formula	symmetry	case	experiment	method	superconducting transition temperature at a doping of 0.1 electrons per atom [K]	T$_{c}$ (anisotropic, 0.1 e⁻/atom doping) [K]	e-ph coupling parameter at an excess electron concentration of 0.1 per atom	α²F-weighted log-average phonon energy with 0.1 extra electrons per atom [meV]
2H-SiC	P63mc	carriers: electrons, per-atom: 0.1	SiC (phase not stated, 6-layer polytype): superconducting temperature = 1.45 K (polycrystal, 1.9e+21 carriers per cm³, heavily boron-doped, p-type; mixed 3C and 6H sample with unreacted Si, resistivity and ac susceptibility)	PBEsol	4.4	4.7	0.48	43.1
diyttrium trisulfide	R$\bar{3}$c, No. 167	carriers: electrons, per-atom: 0.1	-	PBEsol	6.3	6.9	0.71	15.7
wurtzite CdSe	P63mc	carriers: electrons, per-atom: 0.1	-	PBEsol	0.8	0.9	0.52	6.4